Computed values

Al1 Ru1 [Pm-3m, No. 221], antisite disorder, degree of long-range order 0.91 on a scale from 0 (random) to 1 (ordered), ferromagnetic initial guess by PBEsol -> average magnitude of the atomic magnetic moments 0.03 Bohr magnetons, largest local magnetic moment magnitude 1.30 Bohr magnetons
Na adatom on free-standing 1L 1H-MoSe2 with a MoSe6 nanopore (one Mo and all six Se bonded to it absent), at its final position after adsorption by r2SCAN+rVV10 (remark: this method missed its lab check) -> distance from the sheet's mid-plane 1.73 Å